First-principles data

## mercury zinc telluride (Hg2ZnTe3) (I-4m2), bismuth on the tellurium site (next to 4 Hg), substituted fraction x = 1/15
r2SCAN+D4+SOC results
remark: doubtful: it includes the strain energy of another functional's geometry
ΔE_sub: 1.28 eV

## Ti4Si2CN (P-3m1), aluminum on the silicon site, substituted fraction x = 1/8
MACE-MPA-0 (machine-learned potential) results
ΔE_sub: 0.31 eV

## lanthanum nickel oxide (LaNi2O4) (C2/c), strontium on the lanthanum site, substituted fraction x = 1/4
r2SCAN+rVV10 results
remark: doubtful: it includes the strain energy of another functional's geometry
ΔE_sub: 2.63 eV

## ordered In0.5Al0.5P (Cm), selenium on the phosphorus site (site 1 of 6), substituted fraction x = 1/18
MACE-MPA-0 (machine-learned potential) results
ΔE_sub: -0.32 eV

## Si3CGe2 (P3m1), arsenic on the germanium site (site 1 of 2), substituted fraction x = 1/8
DFT (LDA) results
remark: doubtful: it includes the strain energy of another functional's geometry
ΔE_sub: -0.09 eV

## Mg-Y compound Mg5Y3 (Cmmm), zinc on the magnesium site (site 3 of 3), substituted fraction x = 1/20
DFT-HSE06 results
ΔE_sub: -0.40 eV

## L10 AuCu, cadmium on the gold site, substituted fraction x = 1/16
DFT-r2SCAN results
ΔE_sub: 0.09 eV

## Pd6NiCu (P4/mmm), Al substituting for Ni, 1 in 4
DFT-r2SCAN results
ΔE_sub: -2.58 eV

## orthorhombic AgCNS (Pnnm), germanium on the sulfur site, substituted fraction x = 1/8
PBEsol+D3 results
remark: doubtful: it includes the strain energy of another functional's geometry
ΔE_sub: 1.93 eV

## RuNi7 (Fm-3m), Cu substituting for Ru, 1 in 4
DFT-PBEsol results
ΔE_sub: -0.81 eV

## Sr2AlGeAs (P-1), silicon on the germanium site, substituted fraction x = 1/6
SOGGA11 results
remark: doubtful: it includes the strain energy of another functional's geometry
ΔE_sub: 0.50 eV

## strontium calcium gallium silicide (SrCaGaSi) (Amm2), tantalum on the calcium site, substituted fraction x = 1/7
r2SCAN+SOC results
remark: doubtful: it includes the strain energy of another functional's geometry
ΔE_sub: 2.89 eV

## titanium platinum carbide (Ti3PtC2) (P63/mmc), boron on the carbon site, substituted fraction x = 1/16
DFT-r2SCAN results
ΔE_sub: 1.34 eV

## barium zinc diphosphate (P-1), antimony on the zinc site, substituted fraction x = 1/4
DFT-PBEsol results
ΔE_sub: 3.06 eV

## Ta-Ir compound TaIr (Pmma), antimony on the tantalum site (site 1 of 2), substituted fraction x = 1/12
DFT-r2SCAN results
ΔE_sub: 1.84 eV

## strontium tantalum oxide (SrTa4O11) (P6322), iron on the tantalum site (site 2 of 2), substituted fraction x = 1/8
DFT-r2SCAN results
ΔE_sub: 8.11 eV